DD-PBE0 gives a substitutional nitrogen impurity (N_O) in amorphous InGaZnO4 prepared by melt quenching at 270 K/ps (at an O site originally bonded to Ga at 1.89 Å, Zn at 2.04 Å, Zn at 2.04 Å, Zn at 2.10 Å) (remark: a learned potential made the glass; not checked against measurements, and a related check on crystals missed; one site in one model; may include the glass's own relaxation) a trap depth Ec − Et (+/-) of 1.10 eV and a trap level Et − Ev (+/-) of 2.29 eV. HSE06 hybrid DFT gives F_O in amorphous Ga-Zn oxide (Ga:Zn = 2:1) (at an O site originally bonded to Ga at 1.87 Å, Ga at 1.90 Å, Ga at 1.94 Å) (remark: a learned potential made the glass; not checked against measurements; one site in one model) a trap depth Ec − Et (+/-) of 0.14 eV. HSE06 hybrid DFT gives V_O in amorphous In-Ga-O (In:Ga = 2:1 at. ratio) (mean over 5 sites with 4 In around the O site) (remark: a learned potential made the glass; not checked against measurements; the RPA puts such levels lower in energy; leaves out sites that trap nothing; some of its traps are shallow in r2SCAN, and may ionise in a larger cell) a trap depth Ec − Et (2+/0) of -0.19 eV, a position of the +2/0 charge-state transition below the conduction band bottom, once each charge state has taken any downhill hop of -0.59 eV and an Ec − Et(+2/0), both charges kept at one site of -0.05 eV. DD-PBE0 predicts that the +2 charge state of the peroxide created when holes self-trap in amorphous 10:1:1 In-Ga-Zn oxide (on atoms within a few Å of an O site at the top of the valence band, originally bonded to Zn at 1.99 Å, In at 2.00 Å, In at 2.05 Å) (remark: a learned potential made the glass; not checked against measurements, and a related check on crystals missed; one site in one model; includes a lasting rearrangement of the glass) has a trap depth Ec − Et (2+/0) of 1.57 eV and a trap level Et − Ev (2+/0) of 1.22 eV. HISS gives F_O in amorphous Ga-Zn oxide (Ga:Zn = 1:2) (at an O site originally bonded to Ga at 1.92 Å, Zn at 1.96 Å, Zn at 1.99 Å, Zn at 2.09 Å) (remark: a learned potential made the glass; not checked against measurements; one site in one model; the ion has left its site, so it's more like an interstitial near a neutral vacancy; includes a lasting rearrangement of the glass) a trap depth Ec − Et (+/-) of 0.10 eV. HSE06 (relaxed in HSE06) predicts that interstitial O in amorphous In-Ga-Zn oxide (In:Ga:Zn = 1:2:1) (at a site where it rests at charge 0 as a peroxide ion, with O bonded to Ga at 1.91 Å, Zn at 1.94 Å, and O bonded to Ga at 1.87 Å) (remark: a learned potential made the glass; not checked against measurements, and a related check on crystals missed; one site in one model) has a trap depth Ec − Et (0/-) of 1.00 eV, a trap depth Ec − Et (-/2-) of 1.32 eV, a trap level Et − Ev (0/2-) of 1.66 eV, a trap level Et − Ev (0/-) of 1.82 eV and a trap level Et − Ev (-/2-) of 1.50 eV. HSE06 (relaxed in HSE06) gives interstitial oxygen in amorphous indium gallium zinc oxide (In:Ga:Zn = 5:1:3) (at a site where it rests at charge 0 as a peroxide ion, with O bonded to Ga at 1.92 Å, In at 2.46 Å, In at 2.61 Å, and O bonded to Zn at 2.11 Å, In at 2.15 Å) (remark: a learned potential made the glass; not checked against measurements, and a related check on crystals missed; one site in one model) a trap depth Ec − Et (0/-) of 0.59 eV, a trap depth Ec − Et (-/2-) of 0.99 eV, a trap level Et − Ev (0/2-) of 1.32 eV, a trap level Et − Ev (0/-) of 1.52 eV and a trap level Et − Ev (-/2-) of 1.13 eV. HISS predicts that interstitial hydrogen in amorphous indium zinc oxide (In:Zn = 1:2) (156-atom sample no. 6) (remark: a learned potential made the glass; not checked against measurements) has a (+1/-1) transition level below the conduction band minimum (most stable site for each charge state, hydride only for charge -1) of -0.59 eV and a depth of the thermodynamic transition level ε(+1/-1) below the CBM, using the most stable site for each charge of -0.59 eV. HSE06 (relaxed in HSE06) gives Cl_O in amorphous In-Ga-Zn-O (In:Ga:Zn = 2:2:1) (at an O site originally bonded to Ga at 1.83 Å, Ga at 1.87 Å, In at 2.19 Å) (remark: a learned potential made the glass; not checked against measurements; one site in one model) a trap depth Ec − Et (+/-) of -0.23 eV. HSE06 (relaxed in HSE06) predicts that F_O in amorphous Ga-Zn oxide (Ga:Zn = 1:5) (at an O site originally bonded to Ga at 1.82 Å, Zn at 1.96 Å, Zn at 2.02 Å, Zn at 2.38 Å) (remark: a learned potential made the glass; not checked against measurements; one site in one model) has a trap depth Ec − Et (+/-) of -0.23 eV. HISS gives interstitial oxygen in amorphous indium gallium zinc oxide (In:Ga:Zn = 4:2:3) (at a site where it rests at charge 0 as a peroxide ion, with O bonded to Ga at 1.92 Å, Zn at 2.08 Å, and O bonded to Zn at 1.94 Å, Zn at 1.99 Å) (remark: a learned potential made the glass; not checked against measurements, and a related check on crystals missed; one site in one model) a trap depth Ec − Et (0/2-) of 1.25 eV and a trap level Et − Ev (0/2-) of 1.94 eV. r2SCAN meta-GGA predicts that an O2_i molecule in a-In-Ga-Zn-O at an In:Ga:Zn atomic ratio of 2:3:1 (at a site beside a void where it rests at charge 0 as a triplet O2 molecule, with O bonded to In at 2.53 Å, and O bonded to no metal) (remark: a learned potential made the glass; not checked against measurements, and a related check on crystals missed; one site in one model) has a trap depth Ec − Et (0/2-) of 0.58 eV, a trap depth Ec − Et (0/-) of 0.67 eV and a trap depth Ec − Et (-/2-) of 0.50 eV. HISS predicts that interstitial hydrogen in amorphous indium zinc oxide (In:Zn = 2:1) (168-atom sample no. 3) (remark: a learned potential made the glass; not checked against measurements) has a (+1/-1) transition level below the conduction band minimum (most stable site for each charge state, hydride only for charge -1) of -1.07 eV and a depth of the thermodynamic transition level ε(+1/-1) below the CBM, using the most stable site for each charge of -0.56 eV. HSE06 hybrid DFT predicts that N_O in amorphous In-Ga-Zn-O (In:Ga:Zn = 1:3:2) (at an O site originally bonded to Ga at 1.82 Å, Zn at 1.99 Å, Zn at 2.00 Å, Zn at 2.02 Å) (remark: a learned potential made the glass; not checked against measurements, and a related check on crystals missed; a single hole may be bound too weakly; one site in one model) has a trap depth Ec − Et (+/0) of 1.09 eV, a trap depth Ec − Et (0/-) of 1.41 eV, a trap level Et − Ev (+/0) of 1.69 eV and a trap level Et − Ev (0/-) of 1.38 eV. r2SCAN meta-GGA gives an O2_i molecule in a-In-Ga-Zn-O at an In:Ga:Zn atomic ratio of 1:1:2 (at a site beside a void where it rests at charge 0 as a triplet O2 molecule, with O bonded to no metal, and O bonded to no metal) (remark: a learned potential made the glass; not checked against measurements, and a related check on crystals missed; one site in one model; includes a lasting rearrangement of the glass) a trap depth Ec − Et (0/2-) of 0.60 eV and a trap depth Ec − Et (-/2-) of 0.87 eV. HSE06 hybrid DFT gives interstitial oxygen in amorphous indium zinc oxide (In:Zn = 1:3) (at a site where it rests at charge 0 as a peroxide ion, with O bonded to Zn at 1.94 Å, Zn at 2.08 Å, Zn at 2.15 Å, and O bonded to Zn at 1.99 Å, Zn at 2.14 Å, Zn at 2.29 Å) (remark: a learned potential made the glass; not checked against measurements, and a related check on crystals missed; the RPA puts such levels lower in energy; one site in one model; includes a lasting rearrangement of the glass) a trap depth Ec − Et (0/2-) of 0.52 eV. DD-PBE0 gives V_O in amorphous In-Ga-O (In:Ga = 1:1 at. ratio) (180-atom sample no. 7) (remark: a learned potential made the glass; not checked against measurements; corrected for the glass's own relaxation) a depth of the thermodynamic transition level ε(+2/0) below the CBM, using the most stable site for each charge of 0.23 eV. HSE06 (relaxed in HSE06) predicts that F_O in amorphous In-Ga-Zn-O (In:Ga:Zn = 1:3:6) (at an O site originally bonded to Ga at 1.87 Å, Zn at 1.97 Å, Zn at 2.05 Å, Zn at 2.05 Å) (remark: a learned potential made the glass; not checked against measurements; one site in one model; the ion has left its site, so it's more like an interstitial near a neutral vacancy; includes a lasting rearrangement of the glass) has a trap depth Ec − Et (+/-) of -0.70 eV. HSE06 (relaxed in HSE06) gives N_O in amorphous In-Ga oxide (In:Ga = 1:2) (at an O site originally bonded to Ga at 1.88 Å, Ga at 1.91 Å, Ga at 1.95 Å) (remark: a learned potential made the glass; not checked against measurements, and a related check on crystals missed; the RPA puts such levels lower in energy; one site in one model) a trap depth Ec − Et (+/-) of 1.12 eV. dielectric-dependent range-separated hybrid r2SCAN gives As on N's site in free-standing monolayer h-BN (remark: the conduction band edge is a weakly bound state; such values missed their lab check) a trap depth Ec − Et (+/0) of 7.18 eV and a trap depth Ec − Et (0/-) of 0.59 eV. r2SCAN meta-GGA gives interstitial oxygen in amorphous indium gallium zinc oxide (In:Ga:Zn = 1:1:4) (at a site where it rests at charge 0 as a peroxide ion, with O bonded to Zn at 2.09 Å, Zn at 2.48 Å, In at 2.58 Å, and O bonded to Zn at 2.07 Å, In at 2.20 Å, In at 2.23 Å) (remark: a learned potential made the glass; not checked against measurements, and a related check on crystals missed; a single hole may be bound too weakly; one site in one model) a trap depth Ec − Et (0/-) of 0.83 eV, a trap depth Ec − Et (-/2-) of 0.64 eV, a trap level Et − Ev (0/-) of 0.38 eV and a trap level Et − Ev (-/2-) of 0.58 eV. r2SCAN meta-GGA gives interstitial O in amorphous Ga2O3 (at a site where it rests at charge 0 as a peroxide ion, with O bonded to Ga at 1.97 Å, Ga at 1.98 Å, and O bonded to Ga at 1.94 Å, Ga at 1.95 Å) (remark: a learned potential made the glass; not checked against measurements, and a related check on crystals missed; a single hole may be bound too weakly; one site in one model) a trap depth Ec − Et (0/-) of 1.32 eV, a trap depth Ec − Et (-/2-) of 1.49 eV, a trap level Et − Ev (0/-) of 1.09 eV and a trap level Et − Ev (-/2-) of 0.92 eV. r2SCAN meta-GGA gives one F atom replacing one O atom in a-In2O3 (at an O site originally bonded to In at 2.06 Å, In at 2.13 Å, In at 2.21 Å, In at 2.44 Å) (remark: a learned potential made the glass; not checked against measurements; one site in one model; in a larger cell the conduction band may take its electrons; the ion has left its site, so it's more like an interstitial near a neutral vacancy; includes a lasting rearrangement of the glass) a trap depth Ec − Et (+/-) of -1.57 eV. HSE06 (relaxed in HSE06) predicts that molecular O2 at an interstitial site in a-Ga-Zn-O (Ga:Zn atomic ratio 5:1) (at a site beside a void where it rests at charge 0 as a triplet O2 molecule, with O bonded to no metal, and O bonded to no metal) (remark: a learned potential made the glass; not checked against measurements, and a related check on crystals missed; one site in one model) has a trap depth Ec − Et (0/2-) of 0.97 eV, a trap depth Ec − Et (0/-) of 0.99 eV and a trap depth Ec − Et (-/2-) of 0.95 eV.